formula & symmetry & case & method & remark & result \\
\hline
LaCu$_{2}$Ga & #166 & - & r2SCAN meta-GGA & - & density of states within about 0.2 eV of the Fermi energy 0.693 states/eV per atom; ⟨v$_{F}$⟩ 4.200 10⁵ m/s \\
Pt$_{2}$SiGe$_{3}$ & #156 & - & HSE03 & - & density of states within about 0.2 eV of the Fermi energy 0.304 states/eV per atom \\
hexagonal PtSn & - & - & DFT (PBEsol) & - & density of states within about 0.2 eV of the Fermi energy 0.363 states/eV per atom; ⟨v$_{F}$⟩ 10.31 10⁵ m/s \\
ZrCo$_{2}$P$_{2}$ & #164 & - & vdW-DF3-opt2 & - & density of states within about 0.2 eV of the Fermi energy 0.843 states/eV per atom \\
Sc$_{2}$AgAl & #123 & constrained to the Sc$_{2}$CuAl lattice & HSE06 hybrid DFT & - & density of states within about 0.2 eV of the Fermi energy 0.439 states/eV per atom; ⟨v$_{F}$⟩ 5.095 10⁵ m/s \\
Ru$_{2}$PtGa$_{4}$ & #139 & - & DFT (PBEsol) & - & density of states within about 0.2 eV of the Fermi energy 0.446 states/eV per atom; Voigt–Reuss–Hill shear modulus 70.55 GPa; isotropic Young's modulus in the Voigt–Reuss–Hill (VRH) scheme 187.1 GPa; elastic stiffness coefficient c$_{11}$ 237.7 GPa; elastic stiffness coefficient c$_{12}$ 152.5 GPa; elastic stiffness coefficient c$_{13}$ 141.1 GPa \\
TiNb$_{3}$ & #225 & - & r2SCAN-L & - & density of states within about 0.2 eV of the Fermi energy 1.877 states/eV per atom; ⟨v$_{F}$⟩ 3.916 10⁵ m/s \\
VCo & Pm-3m & on the lattice of VRu & LAK & - & density of states within about 0.2 eV of the Fermi energy 0.340 states/eV per atom; ⟨v$_{F}$⟩ 2.563 10⁵ m/s; spin polarization near the Fermi level 85.24 %; largest local magnetic moment (spin contribution) 1.874 μ_B \\
BaNiCuSi & #187 & - & SCAN & - & density of states within about 0.2 eV of the Fermi energy 0.519 states/eV per atom \\
RuB2 & Pmmn & +0.75% shear strain between [001] and [100] & r2SCAN meta-GGA & - & density of states within about 0.2 eV of the Fermi energy 0.191 states/eV per atom; strain energy 0.177 meV per atom; shear stress τ 0.842 GPa \\
Li$_{3}$Tl & #225 & ε$_{biax}$ = -0.5% in the (111) plane & HISS & - & density of states within about 0.2 eV of the Fermi energy 0.333 states/eV per atom; ⟨v$_{F}$⟩ 9.972 10⁵ m/s; strain energy 0.193 meV per atom; average in-plane stress (σ$_{xx}$ + σ$_{yy}$)/2 (tensile > 0) -0.323 GPa \\
CaZnAgSi$_{2}$ & #119 & - & AM05 & - & density of states within about 0.2 eV of the Fermi energy 0.205 states/eV per atom \\
Ti$_{2}$HfMo$_{2}$ & #166 & - & HSE06 hybrid DFT & - & density of states within about 0.2 eV of the Fermi energy 0.631 states/eV per atom \\
PtNi$_{2}$Al$_{3}$ & #123 & - & MS2 & - & density of states within about 0.2 eV of the Fermi energy 0.381 states/eV per atom \\
Cu$_{3}$AlS$_{4}$ & #121 & [001] axis strained uniaxially by +0.75% & HSE06 hybrid DFT & - & density of states within about 0.2 eV of the Fermi energy 0.578 states/eV per atom; strain energy 0.037 meV per atom; uniaxial stress (+ tensile, − compressive) 0.278 GPa \\
SrScNiAs2 & I-4m2 & - & DFT-LDA & - & density of states within about 0.2 eV of the Fermi energy 0.663 states/eV per atom \\
TiPt$_{5}$ & #65 & - & HSE06 hybrid DFT & - & density of states within about 0.2 eV of the Fermi energy 0.572 states/eV per atom \\
VMoSi & Ima2 & on the lattice of TiMoSi & AM05 & - & density of states within about 0.2 eV of the Fermi energy 1.060 states/eV per atom \\
CaIrGe2 & R-3m & on the lattice of SrIrGe2 & PBEsol+SOC & - & density of states within about 0.2 eV of the Fermi energy 0.624 states/eV per atom \\
Al$_{5}$N$_{2}$As$_{3}$ & #160 & - & BEEF-vdW & - & density of states within about 0.2 eV of the Fermi energy 0.087 states/eV per atom \\
zirconium monogermanide & #63 & - & HSE06 hybrid DFT & - & density of states within about 0.2 eV of the Fermi energy 0.278 states/eV per atom; ⟨v$_{F}$⟩ 4.646 10⁵ m/s \\
Rh2AgSn & Fm-3m & - & rev-vdW-DF2 & - & density of states within about 0.2 eV of the Fermi energy 0.436 states/eV per atom; ⟨v$_{F}$⟩ 4.878 10⁵ m/s \\
L12 ZnPt$_{3}$ & - & constrained to the CoPt$_{3}$ lattice & TM & doubtful & density of states within about 0.2 eV of the Fermi energy 0.848 states/eV per atom; ⟨v$_{F}$⟩ 4.272 10⁵ m/s \\
Zr$_{4}$CdGa & #97 & - & HSEsol+SOC & - & density of states within about 0.2 eV of the Fermi energy 0.593 states/eV per atom \\
Pd4AuSn & C2/m & +0.75% uniaxial strain along [001] & r2SCAN+SOC & - & density of states within about 0.2 eV of the Fermi energy 0.384 states/eV per atom; strain energy 0.269 meV per atom; uniaxial stress (+ tensile, − compressive) 0.687 GPa \\
TiMoGe & #25 & constrained to the TiNbGe lattice & r2SCAN meta-GGA & - & density of states within about 0.2 eV of the Fermi energy 0.506 states/eV per atom; orientation-averaged ρλ product 25.12 10⁻¹⁶ Ω m² \\
Ti6Zn2As & P-62m & - & DFT-LDA & - & density of states within about 0.2 eV of the Fermi energy 1.105 states/eV per atom \\
Sc$_{2}$Y & #191 & - & DFT-LDA & - & density of states within about 0.2 eV of the Fermi energy 1.929 states/eV per atom; ⟨v$_{F}$⟩ 2.269 10⁵ m/s \\
La3CSb & Pm-3m & - & DFT (PBEsol) & - & density of states within about 0.2 eV of the Fermi energy 0.734 states/eV per atom; Voigt–Reuss–Hill shear modulus 41.02 GPa; isotropic Young's modulus in the Voigt–Reuss–Hill (VRH) scheme 102.7 GPa; elastic stiffness coefficient c$_{11}$ 142.1 GPa; elastic stiffness coefficient c$_{12}$ 32.61 GPa; elastic stiffness coefficient c$_{44}$ 33.77 GPa \\
Ir$_{5}$Pt & #65 & (001)-plane biaxial strain: +2%, cell clamped out of plane & WC & - & density of states within about 0.2 eV of the Fermi energy 1.089 states/eV per atom \\
Mg$_{3}$RhCu$_{2}$ & #123 & - & HSE06 hybrid DFT & - & density of states within about 0.2 eV of the Fermi energy 0.250 states/eV per atom \\
L12 PtNi$_{3}$ & - & ε$_{biax}$ = +1% in the (110) plane & DFT-LDA & - & density of states within about 0.2 eV of the Fermi energy 1.775 states/eV per atom; ⟨v$_{F}$⟩ 2.383 10⁵ m/s; spin polarization near the Fermi level -48.79 %; largest local magnetic moment (spin contribution) 0.560 μ_B; strain energy 3.152 meV per atom; average in-plane stress (σ$_{xx}$ + σ$_{yy}$)/2 (tensile > 0) 4.425 GPa \\